tetragonal AuIn3Sr (I4mm, No. 107) by r2SCAN+D3(BJ)+SOC -> electronic DOS in a window of about ±0.2 eV centered on the Fermi energy 0.370 states/eV per atom
monoclinic C3Cr2La2 (C2/m, No. 12) by WC -> electronic DOS in a window of about ±0.2 eV centered on the Fermi energy 0.659 states/eV per atom